Calculated properties

Compound, Symmetry, Functional, Remark, Lead of parallel spins over the best other order [meV per magnetic atom]
Cl4Fe2O, "P-1, triclinic", r²SCAN, -, -260
CrK2Mn2S4, "Ibam, orthorhombic", r²SCAN+rVV10, -, -355
Cl6Cr2CsTl, "Cc, monoclinic", r²SCAN+U+rVV10, -, -18
F3V, "Fd-3m, cubic", r²SCAN+U+rVV10, -, 7.8
F6MnTl2, "F-43m, cubic", r²SCAN+U, -, -33.8
LiCuFe2TeS3, P2221, r²SCAN, -, -368
FeIr, "Pm-3m, cubic", r²SCAN, -, -138.5
Mn6Ir2N, P4/mmm, r²SCAN, the magnetic order is undecided, -318